When a Si atom (bonded to 3 C and Cl) of intact adsorbed SiMe3Cl on Si(100)-p(2×2) (clean, buckled dimers) (areal coverage of 0.85 per square nanometer) is calculated with r2SCAN ΔSCF on r2SCAN+rVV10 geometries (remark: not checked against measurements; at best metastable, as a reacted form is lower; less sure, as electrons probably drifted into a level that the hole pulls down), the core-level Si 2p3/2 binding-energy shift (relative to Si bonded to 3 C and Cl in gaseous SiMe3Cl) is 0.05 eV and the final-state (screening) part of the Si 2p3/2 shift (relative to Si bonded to 3 C and Cl in gaseous SiMe3Cl) is -1.55 eV.